{"compound": "FeB-type TiSi", "system": "Ga_Si, 1 out of 16", "method": "GGA-PBEsol", "a [angstrom]": 6.476, "cell parameter along the b axis [angstrom]": 3.622, "lattice parameter c [angstrom]": 4.976, "average of the 9 shortest interatomic distances from the doping site [angstrom]": 2.595, "atomic volume change ΔΩ/Ω0 [%]": 0.612}
{"compound": "CdZnS2", "space_group": "P3m1", "system": "neutral Zn interstitial, 36-atom cell", "method": "DFT-LDA", "theoretical HOMO-LUMO energy gap ΔEHL [eV]": 0.747}
{"compound": "K2Hg2BiSb", "space_group": "P-6m2", "system": "neutral Va_Bi, simulation box of 24 atoms", "method": "GGA-PBEsol", "average nearest-neighbor outward relaxation at the defect site [angstrom]": -0.210, "maximum change in position of a host atom [angstrom]": 0.210}
{"compound": "Al", "space_group": "I4/mmm", "method": "GGA-PBEsol", "calculated density [g/cm^3]": 2.764, "avg. distance from Al to its 12 NNs [angstrom]": 2.841, "observed": "Al (cubic, Fm-3m): density = 2.7 g/cm³ (293 K)"}
{"compound": "In2Ga4Se3S3", "system": "sheet", "method": "PBEsol+D3(BJ)", "remark": "doubtful", "CBM depth below vacuum [eV]": 4.07}
{"compound": "MoSi2C3", "space_group": "P3m1", "system": "neutral Va_Mo (site 1 of 2), simulation box of 48 atoms", "method": "r2SCAN meta-GGA", "DOS within ~0.4 eV of EF [states/eV per atom]": 0.227}
{"compound": "ordered Zn0.5Hg0.5Te", "space_group": "R3m", "system": "(11-20) slab, thickness t = 6.8 Å", "method": "PBE+D3(BJ)", "remark": "doubtful: it includes the strain energy of another functional's geometry", "surface energy [J m⁻²]": 0.34}
{"compound": "BaCo2As2", "space_group": "I4/mmm", "system": "(101) slab, thickness t = 11.1 Å", "method": "GGA-PBEsol", "magnetization M [Bohr magnetons per atom]": 0.04}